Calculated properties

In2GeTe (space group P-4m2, no. 115)
functional: HSE06
calculated band gap: 0.50 eV

Zr2CN (space group R-3m)
functional: r²SCAN
calculated band gap: 0.00 eV

Mn2CoAs3 (space group R-3m)
functional: r²SCAN
calculated band gap: 0.00 eV

Au17Zr36C18P (space group P-6m2, no. 187)
functional: PBEsol
calculated band gap: 0.00 eV

Cu3Y3P4 (space group R-3m, no. 166)
functional: HSE06
calculated band gap: 0.00 eV

AlGa7Li5NaSb2Te12 (space group P1, no. 1)
functional: HSE06
calculated band gap: 2.00 eV

PaO(BO3) (space group Amm2)
functional: HSE06
calculated band gap: 4.92 eV

CuPmO2 (space group R-3m, no. 166)
functional: HSE06
remark: 4f levels left out
calculated band gap: 3.77 eV

PdHg2Rb2I8 (space group C2/m, no. 12)
functional: HSE06
calculated band gap: 1.97 eV

MnGe2O6 (space group P42/mnm, no. 136)
functional: r2SCAN+U
calculated band gap: 1.35 eV

Mg27Cd8PoTe36 (space group Pm)
functional: HSEsol
calculated band gap: 1.75 eV

vaterite-type GdBO3 (space group C2/c, no. 15)
functional: HSE06
calculated band gap: 6.99 eV

Ti4C3As (space group P63/mmc)
functional: PBEsol
calculated band gap: 0.00 eV

AlYCaO4 (space group Aem2, no. 39)
functional: G0W0 with spin-orbit coupling
calculated band gap: 6.54 eV

MoSi7Se8S8 (space group P1, no. 1)
functional: r2SCAN+rVV10
calculated band gap: 0.96 eV

TiAlNdCaO6 (space group Pc, no. 7)
functional: HSE06
remark: 4f levels left out
calculated band gap: 4.91 eV